crystal, symmetry, case, functional, remark, result
Hf8TeSeS2, "Imm2, No. 44", -, PET-OMat-S (machine-learned potential), -, cell volume per atom 20.9 Å^3/atom
In6GaTe4Se3, "Cm, No. 8", -, MS0, -, average DOS within approximately ±0.4 eV of the Fermi level 0.389 states/eV per atom
LaBrI2, "P21/m, No. 11", -, vdW-DF2, -, theoretical band-gap energy 2.12 eV
BaPdS2, Cmcm, -, mTASK, -, theoretical band-gap energy 0.77 eV
chalcostibite copper antimony disulfide, -, "Ga incorporated on the Sb sublattice (Ga_{Sb}), 1 out of 8", PET-OMAD-S (machine-learned potential), -, substitutional energy -0.40 eV
Ti5Mo5Ge3Si3, "Cm, No. 8", "neutral antisite Mo on the Ti sublattice (Mo_{Ti}) (next to 3 Ge, 1 Mo and 2 Si), relative to the pure elements, supercell of 32 atoms", LDA, doubtful: it includes the strain energy of another functional's geometry, defect formation energy 1.34 eV
Au5Ag2Al (100) surface, "Pbam, No. 55", d_slab = 8.4 Å, r2SCAN, doubtful: it includes the strain energy of another functional's geometry, E_surf 0.98 J m-2
CsAuZnSe2, "C2/m, No. 12", -, r2SCAN, -, unit cell dimension a 6.335 Å; b-axis lattice constant 13.82 Å; length of lattice vector c 6.690 Å
Zr5Ga4, "P63/mcm, No. 193", "Na incorporated on the Zr sublattice (Na_{Zr}) (14-fold site), 1 out of 20", PBEsol, -, average DOS within approximately ±0.4 eV of the Fermi level 0.853 states/eV per atom
γ-Nb4N3, I4/mmm, "Pb substituting for Nb (5-fold site), 1 in 20", r2SCAN+SOC, -, substitutional energy 5.63 eV
Co5Pt7, "Cm, No. 8", "Ni incorporated on the Co sublattice (Ni_{Co}) (site 4 of 5), 1 out of 15", PBEsol, -, average DOS within approximately ±0.4 eV of the Fermi level 1.129 states/eV per atom; near-EF spin polarization -41.42 %; net μ_spin per cell 32.4 μ_B; maximum spin magnetic moment on a single atom 1.893 μ_B
La2Cu4GeSbP2, "I212121, No. 24", -, MACE-MPA-0 (machine-learned potential), -, cell volume per atom 18.5 Å^3/atom
Ba2ScZrO6, "Fm-3m, No. 225", "neutral native Ba interstitial (Ba_{i}), 30-atom supercell", PBEsol, -, average DOS within approximately ±0.4 eV of the Fermi level 0.583 states/eV per atom
LaTaN2O, "Pbcm, No. 57", "neutral native O interstitial (O_{i}), relative to the pure elements, supercell of 40 atoms", PBEsol, -, defect formation energy -0.41 eV
dicopper tin trisulfide (010) surface, "Imm2, No. 44", d_slab = 17.1 Å, HSE06, -, EA 4.66 eV
CdHg2S3 (100) surface, "Imm2, No. 44", d_slab = 6.2 Å, WC, doubtful: it includes the strain energy of another functional's geometry, E_surf 0.40 J m-2
MgLa2Ir4Si3, "C222, No. 21", "Ru incorporated on the Ir sublattice (Ru_{Ir}) (site 2 of 3), 1 out of 12", MACE-MPA-0 (machine-learned potential), -, substitutional energy 0.36 eV
Ba2CaF6 (010) surface, "Immm, No. 71", d_slab = 5.9 Å, optB88-vdW, -, EA 2.65 eV
LiSrBi, Pnma, "(100) surface, 8.1 Å film", HSE06, "doubtful: the cells may differ in a second way, such as a distortion that only some of them made, so their differences needn't come from the stated change", theoretical band-gap energy 0.87 eV
La4RuZn2, "C2/m, No. 12", -, rev-vdW-DF2, -, average DOS within approximately ±0.2 eV of the Fermi level 0.943 states/eV per atom
MoSi2-type Au2Al, I4/mmm, "(100) surface, 10.0 Å film", HISS, -, average DOS within approximately ±0.2 eV of the Fermi level 0.261 states/eV per atom
tetragonal strontium hafnate, "I4/mcm, No. 140", "Y incorporated on the Hf sublattice (Y_{Hf}), 1 out of 6", r2SCAN, -, net μ_spin per cell 1 μ_B
BiTaO4, Pnc2, "Ga substituting for Bi, 1 in 4", MACE-MPA-0 (machine-learned potential), -, substitutional energy -0.42 eV
VGaO2 (11-20) surface, "R-3m, No. 166", d_slab = 6.9 Å, HSE06, doubtful: it includes the strain energy of another functional's geometry, E_surf 0.89 J m-2
Ni6AlTe2, "Cm, No. 8", "neutral missing Te atom (v_{Te}) (8-fold site), 36-atom supercell", r2SCAN+rVV10, -, average DOS within approximately ±0.4 eV of the Fermi level 0.861 states/eV per atom
ordered Zr0.5Ti0.5Pt5, "C2/m, No. 12", -, EAM (force field), -, bulk modulus B 204 GPa
SrMgZnSb2O8, P3, -, optB88-vdW, -, electron band mass 0.42 m_0
La3Y2Se6, "C2/m, No. 12", "Te incorporated on the Se sublattice (Te_{Se}) (next to 3 Y), 1 out of 18", HSE06+D3(BJ), -, average DOS within approximately ±0.4 eV of the Fermi level 0.259 states/eV per atom
Ba3La4O9, "R3, No. 146", "S incorporated on the O sublattice (S_{O}) (site 3 of 3), 1 out of 18", r2SCAN+D3(BJ)-ATM, doubtful: it includes the strain energy of another functional's geometry, substitutional energy 1.57 eV
WMo2Al8, C2/m, -, MACE-MPA-0 (machine-learned potential), -, bulk modulus B 152 GPa
KIn2ClBr2, "I4/mmm, No. 139", -, PBEsol, -, unit cell dimension a 4.533 Å; length of lattice vector c 19.30 Å; mass density 3.885 g/cm³; mean nearest-neighbour (NN) spacing 3.169 Å; shortest nearest-neighbor distance 3.131 Å
K2ZrF6, C2/c, "(010) surface, 11.4 Å film", HSE06, -, E_surf 0.29 J m-2